Computed values

According to DFT-r2SCAN, monoclinic Pt3Cu5 (C2/m, No. 12) has a volume of 13 Å³ per atom.
At the DFT-r2SCAN level, HfTiSbAs (P63mc) shows a bulk modulus of 115 GPa.